DFT results

Calculations on TiTa2NbO8 [Immm, orthorhombic] with CHGNet 0.3.0 (machine-learned potential) (remark: without LO-TO splitting) yield a highest zone-center phonon of 573 cm-1. With PBE, we obtain for defect pyrochlore CsW2O6 a formation energy of -2.16 eV/atom. Calculations on Ag2AlInTe4 [I-4] with AM05 yield a hole mass (harmonic mean over directions) of 0.198 m_e. With PBE, we obtain for Ruddlesden-Popper Sr3Fe2O6 (+2.4% biaxial strain in (110), no Poisson relaxation) a largest spin moment on one atom of 3.521 μB, an energy relative to the unstrained cell of 11.57 meV/atom and a mean in-plane stress, positive in tension of 5.503 GPa. Calculations on BaSrZr2O6 [Amm2] (+4.5% biaxial strain in the (001) plane) with rigid-ion Morse (force field) (remark: doubtful) yield an energy relative to the unstrained cell of 55.00 meV/atom and a mean in-plane stress, positive in tension of 12.47 GPa. Calculations on CdPbSSe [R3m, rhombohedral] with PBE yield a volume of 25.2 Å³/atom. Calculations on PbGeO2 [Cm, monoclinic] (at 8 GPa) with LDA yield an electron effective mass of 0.37 m_e. Experimentally, unstrained TiO2 (rutile, P42/mnm) has a smallest direct gap of 3.2 eV. With WC, we obtain for rutile (titanium dioxide) (+0.75% (001) biaxial strain) a theoretical smallest direct gap of 1.805 eV. With PBE, we obtain for WSiO4 [I-4m2, tetragonal] a bulk modulus of 68 GPa. Calculations on Mg4HfSnO8 [C2/m, monoclinic] with r2SCAN+rVV10 yield a theoretical band gap of 3.80 eV. With r2SCAN, we obtain for ZrSnSe4 [P-3m1, trigonal] a theoretical smallest direct gap of 1.187 eV. With TPSS, we obtain for a 2D sheet of In3GaTe4 an electron affinity of 4.08 eV. Calculations on ZnAlPS [R3m] with LDA yield a hole mass (harmonic mean over directions) of 0.362 m_e. With PBE+U, we obtain for Li2Cr3SbO8 [R-3m] a magnetic moment of 0.00 μB/atom. With PBE+U, we obtain for Mg3Lu [Pm-3m] a bulk modulus of 41 GPa. With PBEsol, we obtain for TiVO4 [P-42_1m, tetragonal] (ε_[001] = -2%, uniaxial) a lattice constant a of 4.587 Å, a lattice constant c of 5.648 Å, a density of 4.550 g/cm³, a mean distance to the nearest neighbour of 1.887 Å, a shortest distance from V to its first shell of neighbours of 1.866 Å and a longest distance from V to its first shell of neighbours of 1.941 Å.